* c-In<sub>2</sub>O<sub>3</sub>, N–Ti complex (N<sub>O</sub>–Ti<sub>In</sub>), charge +1, spin 1/2, on the In site with 6 O at a mean 2.19 Å, about C1 symmetry, nucleus: In with 5 O at 2.18 to 2.21 Å and 1 N at 2.28 Å, 2.28 Å from the atom with the most spin: DD-PBE0 on HSE06 geometries (remark: this charge is never the stable one; the isotropic part lacks core polarization) isotropic hyperfine coupling constant a<sub>iso</sub> for ¹¹⁵In -120 MHz, b(¹¹⁵In) (A∥ = a + 2b) 2.06 MHz